Computed values

Task: estimate the r2SCAN with HSE06 band edges result for Tb on Ti's site in beta-Al2TiO5 (Cmcm) (in the growth that favours it most) (remark: further charges may be stable).
Answer: ΔH_f (E_F = E_VBM + E_g/2) 2.73 eV

Q: What does r2SCAN with HSE06 band edges give for the Va_O defect in erbium pyrogermanate (Er₂Ge₂O₇) (P4₁2₁2) (8b position, fractional coordinates 0.03, 0.08, 0.87, optimal growth conditions for forming the defect) (remark: further charges may be stable)?
A: The ΔH_f (E_F = E_VBM + E_g/2) is 0.96 eV.